{"formula": "Mo-for-Al substitution at the Σ5 (310)[001] symmetric tilt grain boundary in IrAl of CsCl type", "case": "one solute atom per 0.85 nm²", "xc": "r2SCAN", "remark": "not checked against measurements", "effect of solute on work of separation, per solute atom, Rice-Wang (positive = cohesion-enhancing, negative = embrittling), without solute rearrangement to other surface sites [eV]": 0.96, "Δ(2γ_int), solute left at its as-cleaved site [J/m^2]": 0.18, "ΔE_seg,surf vs substitutional site in bulk IrAl, as-cleaved solute position, negative if bound [eV]": -0.88}
{"formula": "substitutional Ru on the Al sublattice at the Al₃Sc(111)/bilayer graphene coincidence interface", "case": "one solute atom per 0.87 nm², matched at 3:16 surface cells, rotated by 30°, graphene strained by 1.8% and 1.8%", "xc": "rev-vdW-DF2", "remark": "the same calculation in r2SCAN missed its lab check; an idealized interface, with no sites tried inside the graphene; a lower, rearranged form isn't counted", "Rice-Wang ΔW_sep per solute, solute retained on the cleaved Al₃Sc surface (< 0 embrittling) [eV]": 0.01}
{"formula": "gallium at the coincidence-lattice interface of copper (111) with the oxygen-terminated (0001) face of α-quartz SiO₂", "case": "one solute atom per 0.66 nm², matched at 4:1 surface cells, rotated by 0°, SiO2 strained by 2.8% and 2.8%", "xc": "RPBE", "remark": "the same calculation in r2SCAN missed its lab check; an idealized interface, with no sites tried inside the SiO2; the conductor would break within itself first; the bare oxygen-rich face may have a lower form", "Rice-Wang change in work of separation per solute atom, solute on the Cu fracture surface (negative if embrittling) [eV]": 0.09}
{"formula": "Rh at the [11̄0] Σ19 (116) symmetric tilt grain boundary in bcc Mo", "case": "one solute atom per 0.61 nm²", "xc": "RPBE", "remark": "only its sign in r2SCAN was checked against measurements", "effect of solute on work of separation, per solute atom, Rice-Wang (positive = cohesion-enhancing, negative = embrittling), without solute rearrangement to other surface sites [eV]": 0.01}
{"formula": "Mn at the coincidence interface of Mo(110) with Ti(0001)", "case": "one solute atom per 1.05 nm², matched at 15:14 surface cells, rotated by 0.4°, Ti strained by 1.4% and -0.6%", "xc": "RPBE", "remark": "the same calculation in r2SCAN missed its lab check; an idealized interface, with no sites tried inside the Ti; the partner has distorted; the host has moments that may be an artifact", "Rice-Wang change in work of separation per solute atom, solute on the Mo fracture surface (negative if embrittling) [eV]": 0.80}
{"formula": "Ge at the coincidence interface of Mo(110) with O-terminated α-quartz SiO2(0001)", "case": "one solute atom per 1.19 nm², matched at 17:6 surface cells, rotated by 4.7°, SiO2 strained by -0.9% and -4.3%", "xc": "r2SCAN", "remark": "this method missed its lab check; an idealized interface, with no sites tried inside the SiO2; the partner has distorted; the conductor would break within itself first; the fracture surfaces are metastable; the bare oxygen-rich face may have a lower form", "Rice-Wang change in work of separation per solute atom, solute on the Mo fracture surface (negative if embrittling) [eV]": -2.31, "ΔW_sep (solute on the Mo fracture surface) [J/m^2]": -0.31}
{"formula": "Mg substituting for Si at the (211) twin boundary in C11b WSi2", "case": "one solute atom per 0.85 nm²", "xc": "r2SCAN", "remark": "not checked against measurements", "effect of solute on work of separation, per solute atom, Rice-Wang (positive = cohesion-enhancing, negative = embrittling), without solute rearrangement to other surface sites [eV]": 0.83, "Δ(2γ_int), solute left at its as-cleaved site [J/m^2]": 0.16, "ΔE_seg,surf vs substitutional site in bulk WSi₂, as-cleaved solute position, negative if bound [eV]": -0.37}
{"formula": "C-doped Σ3(110) twist grain boundary in bcc tungsten", "case": "one solute atom per 0.85 nm²", "xc": "r2SCAN", "remark": "only its sign was checked against measurements", "effect of solute on work of separation, per solute atom, Rice-Wang (positive = cohesion-enhancing, negative = embrittling), without solute rearrangement to other surface sites [eV]": -0.76, "Δ(2γ_int), solute left at its as-cleaved site [J/m^2]": -0.14}
{"formula": "Zn at the Mo(110)/bilayer graphene coincidence interface", "case": "one solute atom per 1.12 nm², matched at 16:22 surface cells, rotated by 6.2°, graphene strained by -0.1% and -2.6%", "xc": "RPBE+D4", "remark": "the same calculation in r2SCAN missed its lab check; an idealized interface, with no sites tried inside the graphene; its dispersion energy is unsure; its electronic state is unsure", "change in ideal cleavage energy per impurity atom with the impurity staying on graphene (Rice–Wang, negative if weakening) [eV]": 1.31}
{"formula": "Mg at the coincidence interface of Ru(0001) with Ti-terminated TiN(111)", "case": "one solute atom per 1.01 nm², matched at 16:13 surface cells, rotated by 13.9°, TiN strained by 0.3% and 0.3%", "xc": "r2SCAN", "remark": "this method missed its lab check; an idealized interface, with no sites tried inside the TiN; the conductor would break within itself first", "Rice-Wang change in work of separation per solute atom, solute on the Ru fracture surface (negative if embrittling) [eV]": -1.40, "ΔW_sep (solute on the Ru fracture surface) [J/m^2]": -0.22}
{"formula": "Ti substituting for Co at the coincidence interface of Si-terminated CoSi2(111) with Ti(0001)", "case": "one solute atom per 0.86 nm², matched at 7:12 surface cells, rotated by 10.9°, Ti strained by -2.2% and -2.2%", "xc": "r2SCAN", "remark": "this method missed its lab check; an idealized interface, with no sites tried inside the Ti; the partner has distorted; the host has moments that may be an artifact; the interface was relaxed in a higher electronic state; the conductor would break within itself first", "Rice-Wang ΔW_sep per solute, solute retained on the cleaved CoSi₂ surface (< 0 embrittling) [eV]": -0.51, "areal change in work of separation caused by the solute (negative if embrittling), solute on the CoSi₂ fracture surface [J/m^2]": -0.10}
{"formula": "Ti substituting for Al at the coincidence interface of RuAl(110) with Ti-terminated TiN(111)", "case": "one solute atom per 1.64 nm², matched at 13:21 surface cells, rotated by 11.3°, TiN strained by 1.7% and -1.2%", "xc": "PBEsol", "remark": "the same calculation in r2SCAN missed its lab check; an idealized interface, with no sites tried inside the TiN; the conductor would break within itself first", "Rice-Wang ΔW_sep per solute, solute retained on the cleaved RuAl surface (< 0 embrittling) [eV]": -0.08}
{"formula": "chromium at the coincidence-lattice interface of molybdenum (110) with the (0001) face of β-phase Si₃N₄", "case": "one solute atom per 1.05 nm², matched at 15:2 surface cells, rotated by 19.5°, Si3N4 strained by 3.6% and 1.5%", "xc": "RPBE", "remark": "the same calculation in r2SCAN missed its lab check; an idealized interface, with no sites tried inside the Si3N4; the fracture surfaces are metastable", "Rice-Wang change in work of separation per solute atom, solute on the Mo fracture surface (negative if embrittling) [eV]": 0.35}
{"formula": "Mo_Co at the Si-terminated CoSi₂(111)/Ru(0001) coincidence interface", "case": "one solute atom per 0.86 nm², matched at 7:13 surface cells, rotated by 5.2°, Ru strained by 2% and 2%", "xc": "RPBE", "remark": "the same calculation in r2SCAN missed its lab check; an idealized interface, with no sites tried inside the Ru; the conductor would break within itself first", "Rice-Wang change in work of separation per solute atom, solute on the Ru fracture surface (negative if embrittling) [eV]": 2.00}
{"formula": "In at the Mo(110)/TaN(0001) coincidence interface with Ta-terminated WC-type TaN", "case": "one solute atom per 1.05 nm², matched at 15:14 surface cells, rotated by 0.4°, TaN strained by 1.4% and -0.7%", "xc": "RPBE", "remark": "the same calculation in r2SCAN missed its lab check; an idealized interface, with no sites tried inside the TaN", "Rice-Wang ΔW_sep per solute, solute retained on the cleaved TaN surface (< 0 embrittling) [eV]": -1.58}
{"formula": "Pnma NiSi(010) ∥ TaN(0001) (WC-type, Ta-terminated) coincidence interface with Cl on an Si site", "case": "one solute atom per 1.42 nm², matched at 5:19 surface cells, rotated by 7.4°, TaN strained by 3.5% and -3%", "xc": "r2SCAN", "remark": "this method missed its lab check; an idealized interface, with no sites tried inside the TaN; the host has moments that may be an artifact; the conductor would break within itself first", "Rice-Wang ΔW_sep per solute, solute retained on the cleaved NiSi surface (< 0 embrittling) [eV]": -2.96, "areal change in work of separation caused by the solute (negative if embrittling), solute on the NiSi fracture surface [J/m^2]": -0.33}
{"formula": "interstitial B at the coincidence interface of B20 CoSi(001) with N-terminated TiN(111)", "case": "one solute atom per 1.15 nm², matched at 6:15 surface cells, rotated by 0°, TiN strained by 1.5% and -2.4%", "xc": "PBEsol", "remark": "the same calculation in r2SCAN missed its lab check; an idealized interface, with no sites tried inside the TiN; the interface was relaxed in a higher electronic state", "Rice-Wang ΔW_sep per solute, solute retained on the cleaved TiN surface (< 0 embrittling) [eV]": -1.76}
{"formula": "As_Si at the coincidence-site-lattice interface between Si-terminated NiSi₂(111) and Ti-terminated TiN(111)", "case": "one solute atom per 0.88 nm², matched at 7:12 surface cells, rotated by 10.9°, TiN strained by -2.8% and -2.8%", "xc": "r2SCAN", "remark": "this method missed its lab check; an idealized interface, with no sites tried inside the TiN; the conductor would break within itself first", "Rice-Wang ΔW_sep per solute, solute retained on the cleaved NiSi₂ surface (< 0 embrittling) [eV]": -0.47, "areal change in work of separation caused by the solute (negative if embrittling), solute on the NiSi₂ fracture surface [J/m^2]": -0.09}
{"formula": "palladium at the coincidence-lattice interface between Ru(0001) and the O-terminated (0001) face of α-quartz SiO₂", "case": "one solute atom per 0.82 nm², matched at 13:4 surface cells, rotated by 13.9°, SiO2 strained by -0.9% and -0.9%", "xc": "r2SCAN", "remark": "this method missed its lab check; an idealized interface, with no sites tried inside the SiO2; the fracture surfaces are metastable; the bare oxygen-rich face may have a lower form", "Rice-Wang change in work of separation per solute atom, solute on the Ru fracture surface (negative if embrittling) [eV]": -0.13, "ΔW_sep (solute on the Ru fracture surface) [J/m^2]": -0.03}
{"formula": "Mn on an Al site at the Σ7 (321)[1̄11] symmetric tilt grain boundary of CsCl-structured RuAl", "case": "one solute atom per 1.00 nm²", "xc": "RPBE", "remark": "not checked against measurements", "change in ideal work of separation per segregant atom, Rice-Wang thermodynamic model, segregant at its most favourable site on either fracture surface (negative if embrittling) [eV]": 0.20}
{"formula": "Cu on the Si site at the (103)[010] symmetric tilt grain boundary in C11b MoSi₂", "case": "one solute atom per 0.99 nm²", "xc": "PBEsol", "remark": "not checked against measurements", "change in ideal work of separation per segregant atom, Rice-Wang thermodynamic model, segregant at its most favourable site on either fracture surface (negative if embrittling) [eV]": 0.92}
{"formula": "Cu replacing Al at the coincidence heterointerface of RuAl(110) and the Si-terminated (111) face of 3C-SiC", "case": "one solute atom per 1.64 nm², matched at 13:20 surface cells, rotated by 16.1°, SiC strained by 0.8% and -1.3%", "xc": "r2SCAN", "remark": "this method missed its lab check; an idealized interface, with no sites tried inside the SiC; the host has moments that may be an artifact; includes a transfer of charge that parted faces wouldn't have", "Rice-Wang ΔW_sep per solute, solute retained on the cleaved SiC surface (< 0 embrittling) [eV]": 2.05, "areal change in work of separation caused by the solute (negative if embrittling), solute on the SiC fracture surface [J/m^2]": 0.20}
{"formula": "interstitial B at the coincidence interface of tetragonal WSi2(110) with Ta-terminated WC-type TaN(0001)", "case": "one solute atom per 0.71 nm², matched at 4:9 surface cells, rotated by 0.2°, TaN strained by 3.1% and 2.3%", "xc": "r2SCAN", "remark": "this method missed its lab check; an idealized interface, with no sites tried inside the TaN; the host has moments that may be an artifact; the conductor would break within itself first", "Rice-Wang ΔW_sep per solute, solute retained on the cleaved TaN surface (< 0 embrittling) [eV]": -0.74, "areal change in work of separation caused by the solute (negative if embrittling), solute on the TaN fracture surface [J/m^2]": -0.17}
{"formula": "Ru at the coincidence interface of Cu(111) with O-terminated α-Al2O3(0001)", "case": "one solute atom per 0.72 nm², matched at 13:4 surface cells, rotated by 13.9°, Al2O3 strained by -4.2% and -4.2%", "xc": "r2SCAN", "remark": "this method missed its lab check; an idealized interface, with no sites tried inside the Al2O3; the host has moments that may be an artifact; may depend strongly on the coverage; the conductor would break within itself first; the fracture surfaces are metastable; the bare oxygen-rich face may have a lower form", "Rice-Wang change in work of separation per solute atom, solute on the Cu fracture surface (negative if embrittling) [eV]": 0.98, "ΔW_sep (solute on the Cu fracture surface) [J/m^2]": 0.22}
{"formula": "Pd at the coincidence interface between Ru(0001) and β-Si₃N₄(0001)", "case": "one solute atom per 1.58 nm², matched at 25:3 surface cells, rotated by 30°, Si3N4 strained by 2.6% and 2.6%", "xc": "RPBE", "remark": "the same calculation in r2SCAN missed its lab check; an idealized interface, with no sites tried inside the Si3N4; the fracture surfaces are metastable", "Rice-Wang change in work of separation per solute atom, solute on the Ru fracture surface (negative if embrittling) [eV]": -0.07}
{"formula": "Cu in place of Si at the B20 CoSi(001) ∥ O-terminated α-quartz SiO₂(0001) coincidence interface", "case": "one solute atom per 1.54 nm², matched at 8:7 surface cells, rotated by 0°, SiO2 strained by 2.9% and 1.8%", "xc": "PBEsol", "remark": "the same calculation in r2SCAN missed its lab check; an idealized interface, with no sites tried inside the SiO2; the partner has distorted; the host has moments that may be an artifact; the interface was relaxed in a higher electronic state; the conductor would break within itself first; the fracture surfaces are metastable; the bare oxygen-rich face may have a lower form", "Rice-Wang ΔW_sep per solute, solute retained on the cleaved CoSi surface (< 0 embrittling) [eV]": -0.67}
{"formula": "Ru substitution for Ti at the (113) TB of C54 TiSi₂", "case": "one solute atom per 0.72 nm², with a the shortest axis and c the longest", "xc": "RPBE", "remark": "not checked against measurements; the fracture surfaces are metastable", "change in ideal work of separation per segregant atom, Rice-Wang thermodynamic model, segregant at its most favourable site on either fracture surface (negative if embrittling) [eV]": 0.21}
{"formula": "H at the coincidence interface of Cu(111) with N-terminated wurtzite AlN(000-1)", "case": "one solute atom per 0.72 nm², matched at 13:9 surface cells, rotated by 13.9°, AlN strained by -2.2% and -2.2%", "xc": "r2SCAN", "remark": "this method missed its lab check; an idealized interface, with no sites tried inside the AlN; the cell's two interfaces act on each other across the thin layer; the fracture surfaces are metastable; the conductor would break within itself first; includes a transfer of charge that parted faces wouldn't have", "Rice-Wang ΔW_sep per solute, solute retained on the cleaved AlN surface (< 0 embrittling) [eV]": -1.95, "areal change in work of separation caused by the solute (negative if embrittling), solute on the AlN fracture surface [J/m^2]": -0.43}
{"formula": "θ-CuAl₂(001)/WC-type TaN(0001) coincidence interface with Al and Ta terminations respectively, P on an Al site", "case": "one solute atom per 1.08 nm², matched at 3:15 surface cells, rotated by 15°, TaN strained by 0.1% and -3.7%", "xc": "r2SCAN", "remark": "this method missed its lab check; an idealized interface, with no sites tried inside the TaN; may depend strongly on the coverage; the host has moments that may be an artifact; the conductor would break within itself first; the fracture surfaces are metastable", "Rice-Wang ΔW_sep per solute, solute retained on the cleaved CuAl₂ surface (< 0 embrittling) [eV]": -1.18, "areal change in work of separation caused by the solute (negative if embrittling), solute on the CuAl₂ fracture surface [J/m^2]": -0.18}
{"formula": "(213̄1) twin boundary in hcp Ru with Zr solute", "case": "one solute atom per 0.93 nm²", "xc": "PBEsol", "remark": "only its sign in r2SCAN was checked against measurements", "change in ideal work of separation per segregant atom, Rice-Wang thermodynamic model, segregant at its most favourable site on either fracture surface (negative if embrittling) [eV]": -0.87}
{"formula": "B substituting for Si at the coincidence interface of tetragonal MoSi2(110) with N-terminated TiN(111)", "case": "one solute atom per 0.71 nm², matched at 4:9 surface cells, rotated by 0.1°, TiN strained by 0.9% and 0.6%", "xc": "RPBE", "remark": "the same calculation in r2SCAN missed its lab check; an idealized interface, with no sites tried inside the TiN; the fracture surfaces are metastable", "Rice-Wang ΔW_sep per solute, solute retained on the cleaved MoSi₂ surface (< 0 embrittling) [eV]": 0.08}
{"formula": "Pd-doped Σ5 (001) twist grain boundary in fcc Rh", "case": "one solute atom per 0.72 nm²", "xc": "RPBE", "remark": "only its sign in r2SCAN was checked against measurements", "change in ideal work of separation per segregant atom, Rice-Wang thermodynamic model, segregant at its most favourable site on either fracture surface (negative if embrittling) [eV]": -0.25}